Crystal  System  Functional  Remark  Anharmonicity-corrected wavenumber (Morse model) [1/cm]
OH-terminated α-cristobalite SiO2(101) with 4.9 single Si-OH groups per nm²  band of the O-H stretch of weakly hydrogen-bonded OH bonded to Si (4 modes per cell) at the reacting site before the step O-MoOCl3* + H2O → O-MoOCl2(OH)* + HCl (earlier: MoOCl4 binds at O-H and loses Cl as HCl), cell area 1.6 nm²  r²SCAN+rVV10  such values missed their lab check in r2SCAN+rVV10; rough for a hydrogen-bonded group  3555
amorphous InGaZnO4 with 6.9 OH per nm²  band of the O-H stretch of hydrogen-bonded OH bonded to Ga and In (one mode per cell) at the reacting site after the step O-SiH2(NEt2)* + H2O → O-SiH2(OH)* + HNEt2 (earlier: SiH2(NEt2)2 binds at O-H and loses NEt2 as HNEt2), 1.2 nm² cell  r²SCAN+rVV10  such values missed their lab check in r2SCAN+rVV10; one small patch, and a learned potential made the glass; the product may have lower forms; rough for a hydrogen-bonded group  2934